Q: What does optB86b-vdW give for BiCl2NTi2 in P2/m, #10?
A: The net magnetic moment μ is 0.0 Bohr magnetons per atom.

Task: estimate the vdW-DF-cx result for AgBr in P-3m1.
Answer: net magnetic moment μ 0.0 Bohr magnetons per atom

Q: What does r²SCAN give for CoCuS4 in P2_1/c, #14 (remark: the magnetic order is undecided)?
A: The net magnetic moment μ is 0.1 Bohr magnetons per atom.

Q: What does r²SCAN give for Ba2P in Pnma, #62?
A: The net magnetic moment μ is 0.3 Bohr magnetons per atom.

Task: estimate the r2SCAN+rVV10 result for O2SeTl6 in P31m, #157.
Answer: net magnetic moment μ 0.0 Bohr magnetons per atom

Task: estimate the r²SCAN result for CsAlH5As3O12 in Cc.
Answer: net magnetic moment μ 0.0 Bohr magnetons per atom

Q: What does r²SCAN give for Cd2B5O9I·H2O in P1?
A: The net magnetic moment μ is 0.0 Bohr magnetons per atom.

Task: estimate the GGA-PBEsol result for LuPb in Cmcm.
Answer: net magnetic moment μ 0.0 Bohr magnetons per atom

Q: What does r2SCAN+rVV10 give for GeNb2Te4 in P2_1/c, #14?
A: The net magnetic moment μ is 0.0 Bohr magnetons per atom.

Q: What does r²SCAN give for B7Na3O12 in P-1, #2?
A: The net magnetic moment μ is 0.0 Bohr magnetons per atom.

Task: estimate the HSE result for CaGeMg3N4 in Cm, #8.
Answer: net magnetic moment μ 0.0 Bohr magnetons per atom

Q: What does r2SCAN+rVV10 give for RhTe2Tl in P-3m1, #164?
A: The net magnetic moment μ is 0.0 Bohr magnetons per atom.

Task: estimate the r2SCAN+rVV10 result for SrBiO2Br in Cmcm.
Answer: net magnetic moment μ 0.0 Bohr magnetons per atom

Task: estimate the r²SCAN result for AuCsK2O2 in Pnnm, #58.
Answer: net magnetic moment μ 0.0 Bohr magnetons per atom

Q: What does r2SCAN+rVV10 give for Br4Ga2Pb in Cmmm, #65?
A: The net magnetic moment μ is 0.0 Bohr magnetons per atom.

Q: What does r²SCAN give for HNi2 in Pn-3m, #224?
A: The net magnetic moment μ is 0.3 Bohr magnetons per atom.

Q: What does HSE06+D3 give for Cd2P2Se6 in R-3, #148?
A: The net magnetic moment μ is 0.0 Bohr magnetons per atom.

Q: What does r2SCAN+rVV10 give for LaMgSb2 in P4/nmm?
A: The net magnetic moment μ is 0.1 Bohr magnetons per atom.

Task: estimate the r2SCAN+rVV10 result for AuNa2SbTe4 in I-42m, #121.
Answer: net magnetic moment μ 0.0 Bohr magnetons per atom

Task: estimate the r²SCAN result for CsKO4W in Cmcm, #63.
Answer: net magnetic moment μ 0.0 Bohr magnetons per atom

Q: What does GGA-PBEsol give for NiPdSb2 in P-3m1, #164?
A: The net magnetic moment μ is 0.0 Bohr magnetons per atom.

Task: estimate the r2SCAN+rVV10 result for BaBr3 in P-1.
Answer: net magnetic moment μ 0.0 Bohr magnetons per atom

Q: What does GGA-PBEsol give for Au5Ga4Sb3 in R-3m, #166?
A: The net magnetic moment μ is 0.0 Bohr magnetons per atom.

Task: estimate the r2SCAN+rVV10 result for Ga3H3SnSr2 in P3m1, #156.
Answer: net magnetic moment μ 0.0 Bohr magnetons per atom

Q: What does r²SCAN give for CIn7V2 in R-3m, #166 (remark: the magnetic order is undecided)?
A: The net magnetic moment μ is 0.0 Bohr magnetons per atom.

Task: estimate the r²SCAN result for Ba3AgAuO5 in C2/c.
Answer: net magnetic moment μ 0.0 Bohr magnetons per atom

Q: What does r²SCAN give for AgBaNaZn in R3m, #160?
A: The net magnetic moment μ is 0.0 Bohr magnetons per atom.

Task: estimate the r2SCAN+rVV10 result for ReTe2W in P-4m2, #115 (remark: the magnetic order is undecided).
Answer: net magnetic moment μ 0.1 Bohr magnetons per atom

Q: What does r²SCAN give for HN2Ti3 in P-3m1, #164?
A: The net magnetic moment μ is 0.0 Bohr magnetons per atom.

Q: What does r²SCAN give for inverse spinel Mg2O4Ti in Imma, #74?
A: The net magnetic moment μ is 0.0 Bohr magnetons per atom.

Q: What does r²SCAN give for NbOZr3 in Pm-3m, #221?
A: The net magnetic moment μ is 0.0 Bohr magnetons per atom.

Task: estimate the GGA-PBEsol result for IrSn in P2_13, #198.
Answer: net magnetic moment μ 0.0 Bohr magnetons per atom